{"formula": "(011)-oriented CsTmZnTe3 surface", "sg": "Cmcm", "case": "top layer Zn, then Te, from the bulk band edges", "xc": "r2SCAN+rVV10", "remark": "4f levels left out", "VBM depth below vacuum [eV]": 4.9}